With HSE06 + spin-orbit coupling, we obtain for the indium phosphide/In0.5625Al0.25Ga0.1875As0.8125P0.1875 heterojunction, pseudomorphic on InP(110) a ΔEc (In0.5625Al0.25Ga0.1875As0.8125P0.1875 relative to InP) of -0.018 eV, a ΔEv (InP relative to In0.5625Al0.25Ga0.1875As0.8125P0.1875) of -0.250 eV, a computed band gap of InP of 1.384 eV and a computed band gap of In0.5625Al0.25Ga0.1875As0.8125P0.1875 of 1.117 eV.
With r2SCAN+rVV10, we obtain for zirconium silicon sulfide (001) [P4/nmm] grown on silver gallium selenide (101) [I-42d] a shortest nearest-neighbor distance across the interface of 2.71 Å and an interface dipole of -0.09 eV.